* Pd2SeTe, nanosheet: PBEsol (remark: doubtful) E_vac − E_F 4.66 eV
* Re2SSe3, sheet, on the lattice of W2SSe3: LDA (remark: doubtful) E_vac − E_F 4.79 eV
* NbS2, nanosheet, +3% biaxial strain in its plane: PBEsol E_vac − E_F 6.18 eV
* HfZrNbSe6, sheet, -0.75% biaxial strain in its plane: revPBE E_vac − E_F 5.03 eV
* NbMoSe2Te2, nanosheet, +3% biaxial strain in its plane: r2SCAN+rVV10 (remark: doubtful) E_vac − E_F 5.08 eV
* Cd2PCl, sheet, +2.4% uniaxial strain in its plane, at right angles to a shortest lattice vector, other dimensions held: PBEsol (remark: doubtful) E_vac − E_F 4.71 eV
* V2S3Se, sheet: PBEsol (remark: doubtful) E_vac − E_F 5.69 eV
* MoReS3Se, sheet, -0.75% uniaxial strain along a shortest lattice vector: PBEsol (remark: doubtful) E_vac − E_F 4.62 eV